DFT results

Crystal; Symmetry; Case; Method; Remark; Formation energy E_f [eV]
CdS; I-4m2; neutral S self-interstitial (S_i), (001) biaxial strain ε = -0.5%, 32-atom cell, S-rich limit; PBE+D3(BJ); doubtful: it includes the strain energy of another functional's geometry; 1.14
GeSi2N4; I-42d; neutral Si-site vacancy (VSi), 28-atom supercell, elemental reference states; PBEsol; doubtful: it includes the strain energy of another functional's geometry; 10.81
TiTaMo4; Amm2; neutral Mo-site vacancy (VMo) (next to 4 Mo, 2 Ta and 2 Ti), 36-atom supercell, elemental reference states; PBE; -; 3.05
InAl2Sb3; P1; neutral In-site vacancy (VIn) (site 2 of 2), 24-atom supercell, elemental reference states; PBE+D3(BJ); doubtful: it includes the strain energy of another functional's geometry; 2.29